DFT results

r2SCAN+rVV10 run on hydroxylated α-cristobalite SiO2(101) (single silanols, 4.9 OH/nm²), surface O atom (bonded to H and Si, and to Ru of the adsorbate; 0.1 Å above the adsorbate-free surface's top heavy atom) beside the adsorbed product of the step O-Ru(C5H5)* + N2H4 → O-Ru(NHNH2)* + CpH (earlier: RuCp2 binds at O-H and loses Cp as CpH), surface coverage 0.61 nm⁻² (remark: the product may have lower forms) finished: bond length O-H = 0.96 Å, bond length O-Si = 1.67 Å, bond length O-Ru (to the adsorbate) = 2.21 Å